First-principles data

1. FeW (#65): r2SCAN μ_0M (r2SCAN) 0.00 T
2. WOs4Mn3Ba8O24 (#166): r2SCAN μ_0M (r2SCAN) 0.00 T
3. IrCo19Y4 (#65): r2SCAN μ_0M (r2SCAN) 1.08 T, anisotropy field μ0H_A (self-consistent r2SCAN) 8.0 T, theoretical maximum BH product from self-consistent r2SCAN calculations 233 kJ/m³, κ (magnetic hardness, r2SCAN, self-consistent) 1.92
4. WFe4SiB2 (I4/mcm): r2SCAN μ_0M (r2SCAN) 0.00 T
5. Ni3Fe (#194): r2SCAN μ_0M (r2SCAN) 1.39 T, anisotropy field μ0H_A (self-consistent r2SCAN) 0.9 T, theoretical maximum BH product from self-consistent r2SCAN calculations 383 kJ/m³, κ (magnetic hardness, r2SCAN, self-consistent) 0.57
6. CrSBr (#59): r2SCAN μ_0M (r2SCAN) 0.52 T